DFT results

compound, space group, system, theory, remark, result
interstitial O near the a-HfO2/a-InGaZnO4 interface, -, "1.1 Å into the amorphous InGaZnO4 from interface 1, bonded to 1 Hf + 1 O + 1 Zn at charge +2, bonded to 2 In + 1 Zn at charge -2, Fermi level at the VBM of amorphous InGaZnO4, against O2 molecules", hybrid DFT (HSE06), one site in one model; includes a wider rearrangement of the stack; the defect moves or rebonds away from this site; not converged with the cell's size; not checked against measurements, defect formation energy E_f for q = +2 -1.75 eV; defect formation energy E_f for q = -1 1.98 eV; defect formation energy E_f for q = -2 3.75 eV
baddeleyite-type hafnium dioxide, -, "scandium atom occupying a hafnium lattice site paired with the copper interstitial, charge -1, spin 1/2, about C1 symmetry, nucleus: Hf with 7 O at 2.09 to 2.30 Å and 1 Cu at 2.58 Å, 2.58 Å from the atom with the most spin", hybrid DFT (HSE06), "hardly checked against measurements for such a metal; this charge is never the stable one; the orbital term is left out, and may be large; the isotropic part lacks core polarization", principal component of A(¹⁷⁷Hf) with the smallest absolute value 19.0 MHz; ¹⁷⁷Hf principal hyperfine coupling constant (middle by magnitude) 22.6 MHz; ¹⁷⁷Hf HFC principal value Aii (greatest in magnitude) 46.4 MHz
4-atom indium cluster supported on monolayer SnS2 in the 1T phase, -, unreacted with the surface, r2SCAN+rVV10, this method missed its lab check, heaped or upright minus flat-lying energy difference 0.30 eV
a bilayer of GaSe-type GaInS2 (S-In-Ga-S from the bottom) on SnS2 in AbC BaaB stacking, -, "sites lettered from the bottom, anions in capitals, strained to a common lattice", HSE06-D3(BJ) on r2SCAN+rVV10 geometries, not checked against measurements, "out-of-plane potential difference (top minus bottom, in vacuum) 444.9 mV"
α-cristobalite SiO2(101) with a single-silanol density of 4.9 nm⁻², -, "band of the Si-O stretch of OH bonded to La and Si (mixed with the Si-O stretch of OH bonded to Si; the lower in wavenumber of 2 such; one mode per cell) at the reacting site after the step La-O-H* + HfCl4 → La-O-HfCl3* + HCl (earlier: LaCp3 binds at O-H and loses Cp as CpH, then H2O replaces the grafted group's Cp with OH, releasing CpH (twice)), 1.6 nm² cell", rev-vdW-DF2, the product may have lower forms, mean bond distance of the stretching bonds 1.658 Å
unpassivated Si(111) surface in the 2×2 adatom–rest-atom structure, -, "C atom (bonded to H and 2 C) of intact adsorbed acetylacetone (enol), coverage 0.65 per nm²", PBEsol ΔSCF on r2SCAN+rVV10 geometries, "not checked against measurements; the real surface's full reconstruction is left out; at best metastable, as a reacted form is lower", ΔBE(C 1s) vs. C bonded to H and 2 C in Hacac(g) -1.24 eV
Si–Si bond oxidation by ClO⁻ in water at a Si(OH)F-Si edge site of the H-capped Si10 cage cluster modeling Si(100), -, "3 further explicit waters, etchant at 1 mol/L, multistep oxidation", PBE0-D3(BJ)/SMD//B3LYP-D4, this method missed its lab check, "ΔG(separated reactants → reactant complex) at 25 °C 5.1 kJ/mol; ΔG(separated reactants → intermediate adduct) at 25 °C 10.3 kJ/mol; Gibbs energy of the second transition state relative to the separated reactants (Si-O forms, Si-Si breaks and O-Cl breaks, 25 °C) 18.0 kJ/mol; ΔGPC relative to isolated reactants (T = 25 °C) -457.5 kJ/mol"
amorphous In-Zn oxide (In:Zn = 1:2), -, "O atom (bonded to 2 In and 2 Zn; 2.88 Å from the defect) at interstitial H (charge -1; as H on metal; nearest metals Zn at 1.7 Å, Zn at 1.8 Å, In at 2.9 Å, Zn at 3.0 Å and Zn at 3.2 Å)", HSE06 on r2SCAN geometries, such values missed their lab check; a learned potential made the glass; usually not the lowest form at this charge, ¹⁷O quadrupolar coupling constant C_Q 2.82 MHz
decomposition of HCHO* to CH2* + O* over Ru(0001) in the presence of coadsorbed cyclopentadienyl (Cp) at 1.9 nm⁻², -, 1.59 nm² cell, rev-vdW-DF2, this method missed its lab check on clean surfaces' barriers; the clean surface's cell may differ in width, "coverage-induced shift of the transition-state energy from its clean-surface value, both relative to the gas phase 0.06 eV"
bare GaN(10-10), -, "surface Ga atom (bonded to 3 N, and to I of the adsorbate; 0.1 Å below the adsorbate-free surface's top heavy atom) beside reacted SiH2I2 (split into H2ISi (on Ga and N) and I (on Ga)), coverage 1.01 per nm²", HSE06 ΔSCF on r2SCAN+rVV10 geometries, "its lab check passed, but had no case like this; its calibration, in a metal, may not carry over; other products may be lower", "EB(Ga 2p3/2) (adsorbate-free surface E_vac = 0, calibrated to one experimental line) 1121.82 eV"
the reaction CCHCHCHCC* + O* → CCCHCHCC* + OH* on Ir(100), -, -, optB88-vdW//rev-vdW-DF2, not checked against measurements, reaction energy for separately adsorbed reactants and products -0.35 eV
amorphous InGaZnO4 surface with OH at an areal density of 6.9 nm⁻², -, "surface O atom (bonded to H and Ga, and to In of the adsorbate; donating an H bond to O; 1.5 Å below the adsorbate-free surface's top heavy atom) beside intact adsorbed In(NMe2)3, coverage 0.86 per nm²", PBEsol ΔSCF on r2SCAN+rVV10 geometries, "its lab check passed, but had no case like this; one small patch, and a learned potential made the glass; the surface is metastable, as it has a lower form", "EB(O 1s) (adsorbate-free surface E_vac = 0, calibrated to one experimental line) 536.09 eV; O 1s core-level shift with respect to the substrate line 1.45 eV"
Al(EtCp)I2 adsorbed on Al-terminated Ni2Al3(10-11), -, -, r2SCAN+rVV10//rev-vdW-DF2, "the same calculation in rev-vdW-DF2 missed its lab check; an adsorbate's ring lies on the surface, and has nearly left its metal; some starts fell apart, so it may be short-lived", "Ead (negative = bound) -2.86 eV; formation energy relative to Al(s), CH4(g), HI(g) and H2(g) 2.80 eV"
amorphous In-Ga-Zn oxide (In:Ga:Zn = 1:2:1), -, "In atom (bonded to 5 O and 1 H; to 6 O without the defect; 1.99 Å from the defect) at an O vacancy holding two H (charge +2; as one H on metal and a hydroxyl; the missing O was bonded to 2 In, 1 Ga and 1 Zn; nearest metals Zn at 2.0 Å, In at 2.2 Å, In at 2.3 Å, Ga at 2.5 Å and In at 3.4 Å)", DFT (r2SCAN), "not checked against measurements; a learned potential made the glass; without the cell's charged background, about 0.2 eV higher per unit of positive charge; with the core hole its sign may differ", initial-state In 1s core-level binding energy shift relative to the In average in the defect-free film 0.08 eV; initial-state chemical shift of the In 1s XPS binding energy from the same atom's defect-free value 0.36 eV
"TiN(100) with O on N sites, 2.8 per nm², starting from the bare surface", -, "recoil ejection of Ti from the surface, kick along the outward normal to the Ti atom, which has 3 Ti-N and 2 Ti-O bonds to the surface and lies 0.22 Å below the highest atom, 0.71 nm² cell at 0 K", r2SCAN molecular dynamics, not checked against measurements; the free atom's calculated spin isn't the real one's, "estimated kinetic energy remaining in the outward motion of Ti once free of the surface, given a recoil of 8.224 eV 0.30 eV; estimated kinetic energy remaining in the outward motion of Ti once free of the surface, given a recoil of 11.79 eV 3.77 eV"
amorphous InZnO_x (In/Zn = 1/5), -, "Zn atom (bonded to 4 O; 3.70 Å from the defect) at interstitial H (charge -1; as a hydroxyl; nearest metals Zn at 2.5 Å, Zn at 2.5 Å, Zn at 2.6 Å, Zn at 2.7 Å and In at 2.9 Å)", DFT (r2SCAN), "not checked against measurements; a learned potential made the glass; it may ionize in a larger cell; metals trap two of the electrons, and in HSE06 such forms are almost never as stable as charge +1; includes a lasting rearrangement of the glass; without the cell's charged background, about 0.2 eV higher per unit of positive charge; with the core hole its sign may differ", initial-state Zn 1s core-level binding energy shift relative to the Zn average in the defect-free film 0.49 eV; initial-state chemical shift of the Zn 1s XPS binding energy from the same atom's defect-free value 0.20 eV
silicon vacancy near the interface between SiO2 and Si(001) in model 3, -, "3.4 Å into the Si from interface 1, at a site bonded to 4 Si", hybrid DFT (HSE06), one site in one model; one charge is only metastable; includes a wider rearrangement of the stack; this method missed its lab check, "ε(-1/-2) − E_VBM, Si 1.30 eV; separation of the Si conduction-band bottom from the -1/-2 charge-state transition level, E_CBM − ε -0.17 eV; Et − Ev (-1/-2), a-SiO2 4.72 eV; separation between the amorphous SiO2 conduction-band edge and the -1/-2 trap level, EC − Et 2.76 eV"
Al on Hf's site near the interface of amorphous HfO2 on amorphous Al2O3, -, "1.6 Å into the amorphous HfO2 from interface 2, at a site bonded to 7 O", DFT (r2SCAN), one site in one model; shallow levels aren't counted; includes a wider rearrangement of the stack, stable defect charge from VBM to CBM of amorphous HfO2 -1 e
amorphous In-Ga-Zn oxide (In:Ga:Zn = 2:1:1), -, "O atom (bonded to 3 In and 1 Zn; 2.86 Å from the defect) at an O vacancy with one H 2.9 Å away (charge -1; as H on metal; the missing O was bonded to 2 In, 1 Ga and 1 Zn; the metals nearest to the vacant site are Ga at 1.6 Å, In at 1.9 Å, Zn at 2.3 Å, In at 2.3 Å and Zn at 3.0 Å)", DFT (r2SCAN), "not checked against measurements; a learned potential made the glass; it may ionize in a larger cell; metals trap two of the electrons, and in HSE06 such forms are almost never as stable as charge +1; without the cell's charged background, about 0.2 eV higher per unit of positive charge; with the core hole its sign may differ", initial-state O 1s core-level binding energy shift relative to the O average in the defect-free film 0.03 eV; initial-state chemical shift of the O 1s XPS binding energy from the same atom's defect-free value -0.28 eV
interstitial Cl near the interface of amorphous HfO2 on amorphous In3GaZn2O8, -, "0.3 Å into the amorphous In3GaZn2O8 from interface 2, bonded to 1 O + 1 Zn at charge +1, bonded to 2 Hf + 1 Zn at charge -1", TASK, one site in one model; the glass itself may hold the carrier; includes a wider rearrangement of the stack; the defect moves or rebonds away from this site; not converged with the cell's size; the same calculation in HSE06 missed its lab check, "Et − Ev (+1/-1), a-In3GaZn2O8 0.31 eV"
aqueous cleavage of the Si-O bond of Si(OH)3-OGe(OH)3 (a cluster model of SiGe's oxide) by HF2⁻ with NH4⁺, -, "3 further explicit waters, etchant at 1 mol/L, its parts already together, associative path", ωB97M-V/C-PCM//B3LYP-D4, this method missed its lab check, "ΔG(separated reactants → reactant complex) at 25 °C 4.5 kJ/mol; Gibbs free energy change at 25 °C from the separated reactants to transition state 1 (Si-F bond-forming step) 42.4 kJ/mol; ΔG(INT1, adduct) at 25 °C relative to separated reactants 23.1 kJ/mol; ΔG of the second intermediate vs. separated reactants (adduct, 25 °C) 34.1 kJ/mol; ΔGPC relative to isolated reactants (T = 25 °C) 3.9 kJ/mol"
heavily Br-doped ZnO (P6₃mc) at a doping level of 5.9×10²⁰ cm⁻³ (1.39% of O replaced), -, "periodic array of neutral dopants, at the undoped r2SCAN lattice, no spin-orbit coupling", TASK on r2SCAN geometries, not checked against measurements, Fermi energy measured from the bottom of the conduction band in the dopant-free host with as many added electrons and a uniform neutralizing background 0.793 eV
amorphous oxide with a metal composition of In:Ga:Zn = 1:3:6, -, "Zn atom (bonded to 4 O at 1.96 to 2.07 Å) (the lower in coupling of 2 such), defect-free, quenched sample 8", HSE06 on r2SCAN geometries, such values missed their lab check; a learned potential made the glass, zinc-67 quadrupolar coupling C_Q -15.6 MHz
tetragonal hafnium orthosilicate, "I41/amd, no. 141", "cobalt atom occupying a hafnium lattice site, charge +1, spin 3, about C1 symmetry, nucleus: O with 1 Si at 1.72 Å and 1 Hf at 2.41 Å, 2.34 Å from the atom with the most spin", DD-PBE0 on HSE06 geometries, "a lower, rearranged state exists; the ground state is unsure", ¹⁷O isotropic hyperfine coupling constant -14.2 MHz; ¹⁷O anisotropic hfi parameter (A∥ − a)/2 -20.9 MHz; nuclear quadrupole coupling constant of ¹⁷O -13.8 MHz; spin-up minus spin-down electron count in the atom's Voronoi cell 0.885 electrons
β-ZrF4(100) with one added ZrF4 unit, -, "ligand transfer F* + HBr → Br* + HF, which hands Br to the added Zr atom (originally bonded to 6 F), 1.54 nm² cell", transition-state theory on RPBE//r2SCAN+rVV10, r2SCAN+rVV10 missed its lab check on barriers, "log10(rate/s⁻¹) per free site, from the gas at 1 Torr and 150 °C -3.2; log10(rate/s⁻¹) per free site, from the gas at 1 Torr and 250 °C -2.2; log10(rate/s⁻¹) per free site, from the gas at 1 Torr and 350 °C -1.5"
"4H-SiC(0001), with one OH on each top Si atom", -, "band of the bend of OH bonded to Si (the higher in wavenumber of 2 such; one mode per cell) at the reacting site before the step O-H* + HfCl4 → O-HfCl3* + HCl, 1.0 nm² cell", rev-vdW-DF2, an idealized termination, ω_harm 1049 cm^-1
cubic metallic rhodium, "Fm-3m, no. 225", "cleavage fracture on a (111) plane decorated with Ir_Rh substitutional defects, 4.0 Ir per nm² or 1 per 4 primitive cells of the plane, neutral cell, cut between atomic planes 2.19 Å apart", RPBE on rescaled r2SCAN geometries, the same calculation in r2SCAN missed its lab check, "relaxed ΔW_sep per Ir atom (bulk-to-surface E_seg, negative if embrittling) 0.13 eV; relative shift of the relaxed separation work from the pure-crystal value 2.2 %"
HfZrO4, Pc, "Sc on Hf's site next to Ta on Hf's site, polar orthorhombic phase, Hf and Zr in alternate (001) planes, charge -1, spin 1/2, about C1 symmetry, nucleus: Sc with 7 O at 2.07 to 2.39 Å, part of the defect, 3.52 Å from the atom with the most spin", hybrid DFT (HSE06), not checked against measurements, ⁴⁵Sc quadrupolar coupling constant CQ -12.6 MHz; η_EFG 0.79
"Ge(100)-p(2×2) (clean, buckled dimers)", -, "surface Ge atom (bonded to 3 Ge, and to O of the adsorbate; 0.5 Å below the adsorbate-free surface's top heavy atom) beside the adsorbed product of the step MoO2Cl* → MoO2* + Cl* (earlier: MoO2Cl2 dissociates at its bond to Cl), coverage 0.78 per nm²", HSE06 ΔSCF on r2SCAN+rVV10 geometries, "its lab check passed, but had no case like this; a 3p hole stands in for the 3d one; the product may have lower forms", "EB(Ge 3d5/2) (adsorbate-free surface E_vac = 0, calibrated to one experimental line) 34.22 eV; Ge 3d5/2 core-level shift with respect to the substrate line 0.40 eV"
single Ta adatom on 1L-MoSe2, -, unreacted with the surface, r2SCAN+rVV10, this method missed its lab check; rests on an intact structure that is metastable against reacting with the surface, adsorption energy relative to the isolated gas-phase atom (positive = exothermic) 2.50 eV
the reaction Al(EtCp)* → Al* + (EtCp)* on Al-terminated NiAl(100), -, -, harmonic transition-state theory on r2SCAN+rVV10//rev-vdW-DF2, "the same calculation in rev-vdW-DF2 missed its lab check on barriers; an adsorbate's ring lies on the surface, and has nearly left its metal; the barrier may be far too high, as the path may not begin at the reactant's lowest pose", log10 of the forward rate coefficient in s⁻¹ at 200 °C 8.8; log10 of the forward rate coefficient in s⁻¹ at 300 °C 9.8; log10 of the forward rate coefficient in s⁻¹ at 400 °C 10.5
"bare GaAs(110) following bromine adsorption, 4.4 × 10¹⁴ cm⁻² Br added", -, 1.35 nm² cell, RPBE//r2SCAN+rVV10, "a rebuilt layer, which a real surface needn't reach; r2SCAN+rVV10 missed its lab check on level shifts", "ΔV_vac relative to the unmodified surface, referenced to the bulk-like potential in the slab interior 0.78 eV"